Calculated properties

- indium selenide In$_3$Se$_2$ in Fdd2, neutral Se$_{\mathrm{i}}$ center, 30-atom cell: HISS average DOS within approximately ±0.4 eV of the Fermi level 0.198 states/eV per atom
- magnesium bismuth nitride Mg$_6$Bi$_2$N in Fm-3m: LDA (remark: doubtful) average DOS within approximately ±0.4 eV of the Fermi level 0.339 states/eV per atom
- yttrium gold selenide Y$_6$AuSe$_5$ in C2/m: SCAN+rVV10 average DOS within approximately ±0.4 eV of the Fermi level 0.344 states/eV per atom
- V$_2$WO$_5$N in Pc, far pair: OFR2 average DOS within approximately ±0.4 eV of the Fermi level 0.380 states/eV per atom, spin polarization around the Fermi energy 97.43 %, total spin moment per cell 6 Bohr magnetons, largest local magnetic moment (spin contribution) 1.416 Bohr magnetons